First-principles data

Nb (Im3̄m), pure shear stress on the (001) plane in the [100] direction | r²SCAN (remark: the structure may change to another form before the highest stress) | shortest Nb–Nb bond length at peak stress among bonds present in the unstrained crystal 2.65 Å | longest Nb–Nb bond length at peak stress (bonds as defined in the unstrained crystal) 3.51 Å
C36 NbZn2 (P63/mmc) | rev-vdW-DF2 | shortest Nb-Nb interatomic distance 2.944 Å | nearest Nb–Zn separation 2.916 Å | shortest Zn-Zn interatomic distance 2.423 Å
monoclinic Nb₁₂O₂₉ | rev-vdW-DF2 (remark: has imaginary modes; open d shells are described poorly without a U) | shortest Nb-Nb interatomic distance 3.315 Å | nearest Nb–O separation 1.762 Å | shortest O-O interatomic distance 2.580 Å
γ-Nb₄N₃ (I4/mmm) | rev-vdW-DF2 | shortest Nb-Nb interatomic distance 3.047 Å | shortest N-N interatomic distance 3.077 Å | nearest N–Nb separation 2.157 Å